Simulation summary

| compound | symmetry | system | method | remark | result |
|---|---|---|---|---|---|
| β-Si3N4 | P63/m | Hf on Si's site next to Hf on Si's site | DFT-HSE06 | - | pairing energy (positive if bound) for Fermi level at the valence band maximum 0.00 eV; pairing energy (positive if bound) for Fermi level in the middle of the gap 0.00 eV; pairing energy (positive if bound) for neutral defects 0.00 eV |
| HZO (HfZrO4) | Pc, monoclinic | oxygen–zirconium divacancy (V_O–V_Zr), alloy with ordered site occupancy | DFT-r2SCAN | the host may rearrange around v_O–v_Zr(+2); a lower state of v_O–v_Zr(+2) may be missing; v_Zr(0) can rearrange into a lower defect; the host may rearrange around v_Zr(0); v_Zr can rearrange into a lower defect | pairing energy (positive if bound) for (V_O-V_Zr)•• formed from V_O•• + V_Zr× 1.40 eV |